Calculated properties

Mn substituting for Fe in Fe2CoPtNi8 [P2/m] (1 in 4) was studied in DFT (PBEsol), where its lattice constant a equals 5.015 Å, its lattice constant b equals 3.506 Å, its lattice constant c equals 7.899 Å, its mean distance from the doped site to its 12 nearest neighbours equals 2.492 Å and its change in volume per atom equals 0.359 %.
Within r2SCAN-L, O substituting for S in Sc2SbS [R-3m] (1 in 7) is found to have a density of states within about 0.4 eV of the Fermi level of 0.462 states/eV per atom.
A neutral magnesium monovacancy (VMg) in Ac2MgO4 [I4/mmm, no. 139] (35-atom supercell) was studied in DFT (r2SCAN), where its largest shift of a host atom equals 0.173 Å.
A slab cut parallel to the (100) plane of F6MnNaRb2 (~12 Å thick, outermost F replaced by Cl) was studied in hybrid DFT (HSE06), where its electron affinity equals 4.4 eV.
Within r2SCAN+D3(BJ), a germanium atom occupying a tellurium lattice site (GeTe) in 1T-Te2Ti (1/18 substitution) is found to have a density of states within about 0.4 eV of the Fermi level of 0.435 states/eV per atom.
Within DFT-LDA, the Ag3Al3Cu2(11-20) surface [R3m, no. 160] (7.1 Å thick layer) (remark: doubtful) is found to have a density of states within about 0.2 eV of the Fermi level of 0.327 states/eV per atom.
AuInTe2 [P2_1, no. 4] was studied in DFT (PBEsol), where its lowest optical phonon at the zone centre (negative if imaginary) equals 30.31 cm⁻¹.
Within DFT (PBEsol), CuPY [P-6m2, no. 187] is found to have a bulk modulus of 121 GPa.
A neutral Pd-on-Al antisite (4-fold site) in LaPd2Al2 [P4/nmm] (30-atom cell, from the pure elements) was studied in hybrid DFT (HSE06) (remark: doubtful: it includes the strain energy of another functional's geometry), where its defect formation energy equals 0.5 eV.
Within DFT (PBEsol), Se4Zr3 [C2/m, no. 12] is found to have a bulk modulus of 81 GPa.
Within DFT (PBEsol), a vanadium atom occupying a chromium lattice site in C2Cr3 [R-3c, no. 167] (1/24 substitution) (remark: doubtful: the cells may be in different spin or electronic states, so their differences needn't come from the stated change) is found to have a substitution energy of -0.8 eV.
Within hybrid DFT (HSE06), the NZr2(10-10) surface [P-3m1, no. 164] (5.6 Å thick layer) (remark: doubtful: it includes the strain energy of another functional's geometry) is found to have a surface energy of 2.4 J/m2.
A cobalt atom occupying a manganese lattice site (CoMn) in BMn2 [I4/mcm, no. 140] (1/16 substitution) was studied in DFT-LDA (remark: doubtful), where its net spin moment of the cell equals 0.004 μB.
YRh2Sn [I4/mmm] was studied in MACE-MPA-0 (machine-learned potential) (remark: doubtful: it relaxed to a cell whose proportions differ from the given one's by over 8%), where its elastic constant C44 equals 54.10 GPa, its Poisson's ratio (Hill average) equals 0.370, its longitudinal speed of sound in a polycrystal equals 4.163 km/s, its transverse speed of sound in a polycrystal equals 1.891 km/s and its elastic Debye temperature equals 239.9 K.
Ag4AuSn [Amm2, no. 38] was studied in DFT (PBEsol), where its volume equals 18 Å³/atom.
Within hybrid DFT (HSE06), RuRh2 [I4/mmm] (remark: doubtful: it includes the strain energy of another functional's geometry) is found to have an energy of formation of 0.0 eV/atom.